Computed values

[r2SCAN+rVV10//rev-vdW-DF2] CH3F adsorbed on Si-terminated HfSi(210) (axes b < c < a) (remark: the same calculation in rev-vdW-DF2 missed its lab check on binding energies): ΔG_ads (harmonic approximation, 200 °C, 10 Pa) = 0.35 eV, ΔG_ads (harmonic approximation, 300 °C, 10 Pa) = 0.57 eV, ΔG_ads (harmonic approximation, 400 °C, 10 Pa) = 0.77 eV
[rev-vdW-DF2] CH3C(CH2)NH2 adsorbed on Ni/Si-terminated NiSi(010) (axes b < a < c) (remark: this method missed its lab check on binding energies): ΔG_ads (harmonic approximation, 200 °C, 10 Pa) = -0.91 eV, ΔG_ads (harmonic approximation, 300 °C, 10 Pa) = -0.60 eV, ΔG_ads (harmonic approximation, 400 °C, 10 Pa) = -0.30 eV
[r2SCAN+rVV10//rev-vdW-DF2] SiI3CH2CHCH2 adsorbed on Co/Si-terminated CoSi2(110) (remark: the same calculation in rev-vdW-DF2 missed its lab check on binding energies): ΔG_ads (harmonic approximation, 200 °C, 10 Pa) = -0.37 eV, ΔG_ads (harmonic approximation, 300 °C, 10 Pa) = -0.03 eV, ΔG_ads (harmonic approximation, 400 °C, 10 Pa) = 0.30 eV
[optB88-vdW//rev-vdW-DF2] cod adsorbed on Al/Cu-terminated θ-CuAl2(101), cod: 1,5-cyclooctadiene (remark: the same calculation in rev-vdW-DF2 missed its lab check on binding energies): ΔG_ads (harmonic approximation, 200 °C, 10 Pa) = 0.46 eV, ΔG_ads (harmonic approximation, 300 °C, 10 Pa) = 0.70 eV, ΔG_ads (harmonic approximation, 400 °C, 10 Pa) = 0.94 eV
[rev-vdW-DF2] AlH2(Me-amd) adsorbed on Ni(111), Me-amd: N,N'-dimethylacetamidinate (remark: this method missed its lab check on binding energies; some starts fell apart, so it may be short-lived): ΔG_ads (harmonic approximation, 300 °C, 10 Pa) = -0.28 eV, ΔG_ads (harmonic approximation, 400 °C, 10 Pa) = 0.03 eV
[r2SCAN+rVV10//rev-vdW-DF2] SiH3OCH3 on the Si-terminated ZrSi2(021) surface (axes c < a < b) (remark: the same calculation in rev-vdW-DF2 missed its lab check on binding energies): ΔG_ads (harmonic approximation, 200 °C, 10 Pa) = 0.34 eV, ΔG_ads (harmonic approximation, 300 °C, 10 Pa) = 0.63 eV, ΔG_ads (harmonic approximation, 400 °C, 10 Pa) = 0.92 eV
[r2SCAN+rVV10//rev-vdW-DF2] HCHO(ads) on NiAl(100) with Al termination (remark: the same calculation in rev-vdW-DF2 missed its lab check on binding energies): ΔG_ads (harmonic approximation, 200 °C, 10 Pa) = -1.64 eV, ΔG_ads (harmonic approximation, 300 °C, 10 Pa) = -1.38 eV, ΔG_ads (harmonic approximation, 400 °C, 10 Pa) = -1.12 eV
[r2SCAN+rVV10//rev-vdW-DF2] Si2Cl6 adsorbed on the (010) surface of ScSi with mixed Sc/Si termination (lattice parameters c < a < b) (remark: the same calculation in rev-vdW-DF2 missed its lab check on binding energies; some starts fell apart, so it may be short-lived): ΔG_ads (harmonic approximation, 200 °C, 10 Pa) = -2.48 eV, ΔG_ads (harmonic approximation, 300 °C, 10 Pa) = -2.22 eV, ΔG_ads (harmonic approximation, 400 °C, 10 Pa) = -1.97 eV